DFT results

When Rh on Zr's site in ZrSi2 [Cmcm] is calculated with r2SCAN meta-GGA (remark: not checked against measurements), the solution energy of Rh relative to bulk Rh and bulk Zr is 2.07 eV.
When Ir_i in amorphous Al₂SiO₅ (q = +3, E_F = E_g/2 above the VBM, average of the lowest-energy sites of all cells) is calculated with PBEsol on r2SCAN geometries (remark: not checked against measurements; a learned potential made the glass), the solution energy referenced to bulk Ir is 6.74 eV and the solution energy relative to a free Ir atom is -1.64 eV.
When a vanadium-for-Si substitution in nickel disilicide (NiSi₂) [Fm3̄m, cubic] is calculated with r2SCAN meta-GGA (remark: not checked against measurements), the solution energy of V relative to bulk V and bulk Si is -0.04 eV.
We ran r2SCAN+rVV10 on r2SCAN geometries on an extra La atom in porous organosilicate glass (SiCOH) with two methyl groups to three Si (charge 0, mean over cells' lowest sites) (remark: not checked against measurements; the glass is a bond-switching model) and found that its solution energy referenced to bulk La is 0.86 eV and its solution energy relative to a free La atom is -3.36 eV.
When an interstitial F atom in zirconium (Zr) [P6₃/mmc, hexagonal] (most favorable site, F 6-fold coordinated to Zr, μ_F referenced to HF consumed and H₂ formed) is calculated with r2SCAN meta-GGA (remark: not checked against measurements), the solution energy E_sol excluding zero-point energy is -1.42 eV and the ZPE-corrected solution energy is -1.48 eV.
When B trapped at a vacancy of Ta in TaSi2 [P6222] (B next to 4 Si, including the vacancy's formation, B taken from α-rhombohedral B, removed Ta referred to the pure element) is calculated with r2SCAN meta-GGA (remark: not checked against measurements), the solution energy E_sol excluding zero-point energy is 4.27 eV.
When vacancy-trapped sulfur in ruthenium (Ru) [P6₃/mmc, hexagonal] (vacancy creation plus S insertion beside 9 Ru, H₂S dissociating to supply S and give off H₂) is calculated with PBEsol on rescaled r2SCAN geometries (remark: not checked against measurements), the solution energy E_sol excluding zero-point energy is 1.82 eV and the dissolution energy with r2SCAN zero-point correction is 1.72 eV.
When an Ir-for-Ti substitution in titanium diboride (TiB₂) [P6/mmm, hexagonal] is calculated with PBEsol on r2SCAN geometries (remark: not checked against measurements; may not be converged with the cell's size), the solution energy of Ir relative to bulk Ir and bulk Ti is 5.12 eV.
We ran optB86b-vdW on r2SCAN geometries on a Hf-for-Au substitution in purple plague (AuAl₂) [Fm3̄m, cubic] (element-rich limits at μ_i = μ_i(pure element) or where a vacancy formation energy reaches zero, other compounds neglected) (remark: not checked against measurements) and found that its defect formation energy of dissolved Hf, Au-rich chemical potentials, bulk Hf reference is 3.62 eV and its defect formation energy of dissolved Hf, Al-rich chemical potentials, bulk Hf reference is 2.30 eV.
We ran RPBE on r2SCAN geometries on Zn_i in amorphous Ru₈₀P₂₀ (seeded in the largest open-volume sites and relaxed, site-averaged) (remark: not checked against measurements; a learned potential made the glass) and found that its solution energy referenced to bulk Zn is 0.55 eV.
We ran RPBE on r2SCAN geometries on a vanadium-for-Si substitution in molybdenum disilicide (MoSi₂) [I4/mmm, tetragonal] (remark: not checked against measurements; may not be converged with the cell's size) and found that its solution energy of V relative to bulk V and bulk Si is 1.79 eV.
When an extra Hf atom in hydrogenated amorphous silicon nitride (SiN:H) with 20% H (charge +2, Fermi level at mid-gap, mean over cells' lowest sites) is calculated with PBEsol on r2SCAN geometries (remark: not checked against measurements; the glass is a bond-switching model), the solution energy referenced to bulk Hf is 0.64 eV and the solution energy relative to a free Hf atom is -6.42 eV.